crystal & symmetry & system & theory & remark & result \\
\hline
3C-SiC & F-43m & interstitial In, in the lowest form on its migration path & r2SCAN & not checked against measurements & relaxation volume (charge +3, Fermi level at the valence band top) 18.9 Å³; relaxation volume (charge +3, Fermi level at the conduction band bottom) 17.6 Å³ \\
c-boron nitride & - & iron dopant on a boron site, defect charge +1, concentration 1e20 cm⁻³, carrier-phonon scattering not included & r²SCAN + T-matrix and Boltzmann transport & this method missed its lab check on dopants that give free carriers; the defect's scattering is probably a little low & lattice thermal conductivity at 300 K (with only the defect's force-constant change) 528 W/(m K) \\